First-principles data

amorphous Al2O3 capacitor with TaN(001) electrodes and 4.8 excess O atoms per nm², Al atom (bonded to 5 O at 1.80 to 2.06 Å and 1 N at 1.99 Å; 2.1 Å into the amorphous Al2O3 from the electrode's outer plane) in a stack / LAK ΔSCF on r²SCAN geometries (remark: atoms' shifts narrowly missed their lab check; one small model of the interface; the stack has a lower, rebuilt form; the oxide's binding energies are probably too high) / Fermi-level-referenced Al 2p binding energy (calibrated with one measured line): 75.17 eV
amorphous WO3 with 4.1 OH per nm² (a model of tungsten's native oxide), reaction [C4H9S]* + MoO2Cl2 → Cl* + [C4H9S]MoO2Cl at a full inhibitor layer of butanethiol (bound by BuSH + OH* → C4H9S* + H2O; 4.1 per nm²), less one molecule per cell,, 1.46 nm² cell, gas at 10 Pa / transition-state theory on ωB97M-V//r²SCAN+rVV10 (remark: not checked against measurements; from a constrained structure, not a true saddle; in the adsorbed product the ligand only bridges to the surface; one patch of a glass that a learned potential made; other bonds change too; with estimated vibrations) / base-10 logarithm of the reverse rate coefficient in s⁻¹ at 400 °C: 10.0
gas-phase reaction In(NMe2)2(OH) → In(NMe2)(OH) + NMe2 / a collision-limit estimate on ωB97M(2)//PBE0-D3(BJ) (remark: not checked against measurements) / log10 of an upper bound on the high-pressure rate constant in s⁻¹ at 200 °C: -6.5 / log10 of an upper bound on the high-pressure rate constant in s⁻¹ at 300 °C: -1.9 / log10 of an upper bound on the high-pressure rate constant in s⁻¹ at 400 °C: 1.3
tetragonal perovskite TiBaO3, B_Ba, optimal growth conditions for doping, B at -0.65 eV and Ba at -2.8 eV on a chemical-potential scale where the pure elements are 0 / r²SCAN with HSE06 band edges + a hydrogenic model with r²SCAN's band mass (remark: the perfect host is probably unstable at 0 K; not checked against measurements) / defect formation energy at the valence band maximum (q = 0): 2.26 eV
clean W(110) surface, reaction MoCl5 → MoCl4* + Cl* at a full inhibitor layer of 1-hexyne (bound by BuCCH → C6H9* + ½ H2; 5.4 per nm²), lateral cell area: 1.48 nm² / optB88-vdW//r²SCAN+rVV10 (remark: not checked against measurements) / reaction energy with the products still adsorbed, referenced to the separated reactants: 0.28 eV
5-layer stack of BN in Ab Ca Bc Cb Ba stacking, stacking written from the bottom layer up, anion sites capitalized / rev-vdW-DF2 (remark: not checked against measurements) / unit-cell parameter frozen at the single-layer value: 2.509 Å / interlayer binding energy per interface: 21.29 meV Å⁻² / electrostatic potential step Δφ across the slab (vacuum above minus below): -141.6 mV / out-of-plane 2D polarization (positive upward): -1.254 pC/m
B-Ta2O5 (C2/c), Gd_Ta / DD-RSH-CAM / ZPL (e⁻ capture at q = -1): 3.58 eV / relaxation energy for electron capture in charge state -1: 1.77 eV / average phonon energy for electron capture in charge state -1: 51 meV / Huang–Rhys factor S (lower bound, electron capture, q = -1): 34.8 / classical barrier for electron capture by multiphonon emission at a center of charge -1: 0.46 eV / emission peak energy for radiative electron capture in charge state -1: 1.81 eV
gas-phase dissociative ionization e⁻ + GeH2(thf) → GeH2 + THF⁺ + 2 e⁻, thf: tetrahydrofuran / CCSD(T)//ωB97X-D3(BJ) (remark: not checked against measurements) / thermochemical threshold at 0 K: 10.18 eV
aqueous conversion of [Zn(CH3S)(H2O)4]⁺ (distorted trigonal bipyramidal, singlet, ligand bound by 1 thiol S) to [Zn(CH3S)(H2O)3]⁺ (tetrahedral, singlet, ligand bound by 1 thiol S), balanced by liquid water; ligand, in any protonation state: methanethiolate / r²SCAN-D4/SMD//B3LYP-D4 with no outer waters (remark: not checked against measurements) / standard Gibbs energy change (ΔG°, 25 °C): -1.5 kJ mol⁻¹
gaseous Os(OH), name: hydroxoosmium / ωB97M-V without VV10//ωB97X-D3(BJ) / molecular dipole moment: 1.66 D
Si0.5Ge0.5(100)-(2×1), with one H on each dimer atom, etch step (*Ge)(*GeH)(*Si)Si(OH) + H2O(g) → (*Ge)(*Si)Si(OH)2 + *GeH2 (H2O breaking the Si-Ge dimer bond), at the Si that starts bonded to O at 1.66, Si at 2.36, Ge at 2.40 and Ge at 2.46 Å, whose 2.46 Å bond breaks, 1.22 nm² cell / r²SCAN+rVV10 (remark: its k-points omit Γ, so the gap may be too wide; one random arrangement of the alloy) / slab HOMO energy vs. vacuum before the reaction step: -4.92 eV / E_LUMO − E_vac of the slab before reaction: -3.29 eV
C2H5SH* on an otherwise adsorbate-free Pd(111) facet, adsorbed without dissociation, 0.95/nm² / r²SCAN+rVV10 / E_def(surface): 0.10 eV / distortion energy of the adsorbate, E_dist,ads: 0.03 eV / ΔE_int of the deformed adsorbate and slab: -1.70 eV / change in nonlocal dispersion energy on adsorption: -0.42 eV